Simulation summary

HfTi2Se6, sheet, -1.2% uniaxial strain in its plane, at right angles to a shortest lattice vector
functional: DFT (PBE)
electron work function: 5.22 eV

MoTe₂, two-dimensional crystal, in-plane εxx = εyy = +3%
functional: DFT (PBE)
electron work function: 4.67 eV

ReWS₄, two-dimensional crystal, in-plane uniaxial ε = -2%, ⊥ shortest lattice translation
functional: DFT (PBE)
electron work function: 4.22 eV

WNbS₄, two-dimensional crystal
functional: RPBE
electron work function: 5.79 eV

TiWSe₃Te, two-dimensional crystal, in-plane εxx = εyy = -1.5%
functional: DFT (PBEsol)
remark: doubtful
electron work function: 5.44 eV

GeGaSbTe₄, two-dimensional crystal
functional: DFT (PBE)
remark: doubtful
electron work function: 4.83 eV

NbSe2, sheet, +1.2% biaxial strain in its plane
functional: DFT (PBE)
electron work function: 5.61 eV

SnSeTe, two-dimensional crystal
functional: DFT (LDA)
remark: doubtful
electron work function: 5.46 eV

MoSeTe, sheet, -1.5% biaxial strain in its plane
functional: DFT (PBEsol)
remark: doubtful
electron work function: 4.75 eV

ordered W₀.₅Mo₀.₅S₀.₂₅Te₁.₇₅, two-dimensional crystal
functional: PBE+D3(BJ)
remark: doubtful
electron work function: 4.39 eV

ZrTe₅, two-dimensional crystal, in-plane εxx = εyy = +2.4%
functional: DFT (r2SCAN)
remark: doubtful
electron work function: 4.65 eV

BiP, two-dimensional crystal
functional: DFT (PBEsol)
remark: doubtful
electron work function: 3.77 eV

NbHfS₄, two-dimensional crystal, in-plane εxx = εyy = +1%
functional: DFT (LDA)
electron work function: 5.66 eV

ordered ZrS₀.₅SeTe₀.₅, two-dimensional crystal, in-plane εxx = εyy = -1%
functional: DFT (PBEsol)
remark: doubtful
electron work function: 5.09 eV

BiHfCl, two-dimensional crystal, in-plane εxx = εyy = +1%
functional: DFT (r2SCAN)
remark: doubtful
electron work function: 3.87 eV

WSeTe, two-dimensional crystal
functional: MS2
remark: doubtful
electron work function: 4.73 eV

TaO₂, two-dimensional crystal
functional: DFT (PBEsol)
electron work function: 6.90 eV

SrSbSe₂F, two-dimensional crystal
functional: DFT (PBEsol)
electron work function: 4.83 eV

TiSSe, two-dimensional crystal, in-plane εxx = εyy = +1%
functional: DFT (PBEsol)
electron work function: 5.48 eV

ZrTe₂, two-dimensional crystal, in-plane εxx = εyy = +3%
functional: DFT (PBE)
electron work function: 4.87 eV

ReWO₆, two-dimensional crystal
functional: revPBE
remark: doubtful
electron work function: 5.78 eV

SbNbSe₄, two-dimensional crystal, in-plane εxx = εyy = +0.75%
functional: DFT (PBE)
electron work function: 5.36 eV

GeSe2, sheet
functional: DFT (PBEsol)
electron work function: 5.55 eV

RuIrCl₆, two-dimensional crystal, +1% uniaxial strain along the shortest lattice vector
functional: DFT (PBE)
electron work function: 5.89 eV

ordered NbSeS₀.₅Te₀.₅, two-dimensional crystal, keeping the Mo₂Se₂STe lattice
functional: hybrid DFT (HSE06)
remark: doubtful: this k-mesh is coarse for a metal
electron work function: 4.90 eV

SnVS4, sheet
functional: DFT (PBE)
electron work function: 5.91 eV

MoTaS₂Se₂, two-dimensional crystal
functional: MS2
remark: doubtful
electron work function: 5.73 eV

ReMoSe₄, two-dimensional crystal, in-plane εxx = εyy = +3%
functional: DFT (PBEsol)
electron work function: 4.34 eV

C, two-dimensional crystal, in-plane εxx = εyy = +2.4%
functional: DFT (PBEsol)
electron work function: 4.51 eV

LuNbS6, sheet, +3% uniaxial strain in its plane, at right angles to a shortest lattice vector
functional: DFT (r2SCAN)
electron work function: 6.09 eV

WHfS4, sheet, on the lattice of WMoS4
functional: DFT (PBEsol)
electron work function: 5.89 eV

WTe2, sheet, -1.5% biaxial strain in its plane
functional: DFT (PBEsol)
electron work function: 4.31 eV